Simulation summary

formula	space group	system	method	remark	result
RhTeBr	P21/m	sheet, 1 layer	r2SCAN+D3(BJ)	-	theoretical smallest direct gap 0.928 eV
Rb2LiAlF6	P-3m1, no. 164	(11-20) face, d_slab = 8.8 Å	hybrid DFT (HSE06)	-	theoretical energy band gap 7.26 eV
A15 V3Al	-	In-on-Al substitution, 25% In substitution	N12	-	electronic density of states near the Fermi level (within about 0.4 eV) 1.437 states/eV per atom
strontium selenate (SrSeO4)	P21/c, no. 14	(001) face, d_slab = 3.5 Å	DFT (r2SCAN)	-	IP 7.47 eV
TaMo3	Fm-3m, no. 225	(110) face, d_slab = 13.4 Å	DFT (r2SCAN)	-	surface formation energy 3.03 J/m2
CaAu2Si2	I4/mmm	(100) surface, 6.5 Å film	hybrid DFT (HSE06)	doubtful: it includes the strain energy of another functional's geometry	surface formation energy 0.98 J/m2
strontium tungsten oxide (SrWO4)	P2/c, no. 13	(010) face, d_slab = 17.3 Å	HISS	-	IP 8.80 eV
Ti4NiGaN2	P-6m2, no. 187	-	DFT (PBEsol)	-	bulk modulus B 184 GPa
Y3Zn2Al3	Cmcm, no. 63	(010) face, d_slab = 10.5 Å	DFT (r2SCAN)	-	⟨dNN⟩ 2.755 Å; film thickness (nucleus to nucleus) 8.366 Å; shortest interatomic distance 2.534 Å
ZrWCoSi2	I-4m2, no. 119	(100) face, d_slab = 3.7 Å	HISS	-	net magnetic moment μ 0.20 μB/atom
Y3Sc3In2N8	R-3m, no. 166	O-on-N substitution (site 3 of 4), substitution level 1/24	DFT (r2SCAN)	-	energy of substitution -2.90 eV
Fr2CuF6	Fm-3m	Ag substituting for Cu, 1 in 4	DFT (PBEsol)	-	energy of substitution 1.14 eV
KLi7O4	P-43m, no. 215	-	LAK	doubtful: it includes the strain energy of another functional's geometry	excess enthalpy over a mechanical mixture of Fm-3m Li2O and Fm-3m K2O 240.0 meV atom⁻¹
HfNb2VN4	P3m1, no. 156	neutral Nb-on-vanadium antisite defect, simulation box of 32 atoms	DFT (PBEsol)	-	electronic density of states near the Fermi level (within about 0.4 eV) 0.294 states/eV per atom
In2AlAs3	C2	(100) surface, 12.6 Å film	HSE12	-	E_vac − E_CBM 3.78 eV
BaPt2Zn2	I4/mmm, no. 139	(100) face, d_slab = 10.8 Å	hybrid DFT (HSE06)	-	theoretical energy band gap 0.00 eV